First-principles data

When CaSnI4 (C2/m) is calculated with r2SCAN+rVV10, the electron effective mass is 0.41 m₀.